Computed values

| compound | symmetry | case | method | remark | result |
|---|---|---|---|---|---|
| zinc oxide (ZnO) | - | Te_O, net spin 0 μB at charge +4 and 1 μB at charge +3, in a metastable form at charge +3 | DD-r2SCAN | the same atoms are lower as another defect; a lower electronic state was found; one charge is never the lowest (negative U); an unsure charge correction; one vibration describes it poorly; from an extrapolated curve; such barriers missed their lab check, and real ones can be far lower | classical capture barrier from the configuration-coordinate curves (electron capture at charge +4) 0.93 eV |
| OH-terminated α-cristobalite SiO2(101), 4.9 single SiOH/nm² | - | reaction O-SiHCl2* + O3 → O-SiCl2(OOOH)* (oxidant's insertion; following O-H* + SiHCl3 → O-SiHCl2* + HCl; the grafted Si is bonded to one O of the surface), 1.63 nm² cell | RPBE//r2SCAN+rVV10 | not checked against measurements; its electronic state is in doubt; one determinant describes ozone poorly | activation barrier (from the adsorbed state) 0.33 eV; transition-state energy (relative to the separated reactants) 0.48 eV; reverse barrier 3.20 eV; overall barrier (largest rise from any state to a later one) 0.48 eV |
| Al diffusion along the (10-11)[1-210] symmetric tilt grain boundary in hcp Ru | - | - | r²SCAN | this method missed its lab check | segregation energy from its most stable site in bulk Ru (negative if bound) -0.51 eV |
| reaction Si3H8* → SiH3SiH2* + SiH3* on Si-terminated CoSi2(111) precovered with 3.4 acac per nm² | - | 1.49 nm² cell, acac: acetylacetonate | harmonic transition-state theory on r2SCAN+rVV10//rev-vdW-DF2 | the same calculation in rev-vdW-DF2 missed its lab check on clean surfaces' barriers; the layer has a lower arrangement that the search missed; the barrier may be too low, as DFT didn't follow the whole path | log10 of the forward rate constant in s⁻¹ (200 °C) 0.9; log10 of the forward rate constant in s⁻¹ (300 °C) 2.7; log10 of the forward rate constant in s⁻¹ (400 °C) 4.0; log10 of the reaction probability per collision from the gas (300 °C, if the layer doesn't block it) -11.0 |
| β-Si3N4(0001) with surface group densities of 6.0 nm⁻² for NH2 and 6.0 nm⁻² for NH | - | etch step (*N)2(*NH)SiCl + HCl(g) → (*N)(*NH)SiCl2 + *NH (HCl breaking the Si-N back bond (to *N)), 1.50 nm² cell | r2SCAN+rVV10 | not checked against measurements; a proton is already shared or passed in the adsorbed state | adsorption energy before reaction (negative if bound) -1.11 eV |
| TiRu | No. 221 | Sb diffusion via vacancies, on Ru's site, paired with a vacancy of Ru | r²SCAN | not checked against measurements; a structure wasn't relaxed in its final electronic state | solute-vacancy binding energy (positive if they attract) 0.40 eV |
| Al on Hf's site near the interface of monoclinic HfO2(001) on amorphous SiO2 | - | 0.6 Å into the monoclinic HfO2 from interface 2, at a site bonded to 7 O | HSE06 | one site in one model; this method missed its lab check | isotropic O-17 hyperfine coupling of the atom with the most spin (charge state 0) -66.4 MHz |
| a-TiSi2O6 | - | reaction Ti-O + NH3 → Ti-NH2 + H-O of one molecule with one Ti-O bond, at one 1.93 Å bond picked as typical, with the attacked Ti bonded to 5 O, and the leaving O to 3 Ti at angles of 92° and 128° to the bond | transition-state theory on r2SCAN+rVV10 | not checked against measurements; a learned potential made the glass; other bonds change too; the search is unsure in glasses with a metal; includes the molecule's move from another atom, where it may react more easily; no tunnelling or back reaction | log10 of the rate constant in s⁻¹ (once the molecule is beside the bond, 400 °C) -3.2; log10 of the rate constant in s⁻¹ (once the molecule is beside the bond, 900 °C) 3.6 |